crystal; symmetry; case; method; n-type density-of-states effective mass from HSE06 bands [m0]
silicon ditelluride; I-42d; carriers: electrons; PBEsol, with HSE06's band energies; 0.83
Na2PtH4 (sodium platinum hydride); I4/mmm; carriers: electrons; PBEsol, with HSE06's band energies; 0.55
KHoS2 (potassium holmium sulfide); R-3m; carriers: electrons; PBEsol, with HSE06's band energies; 1.34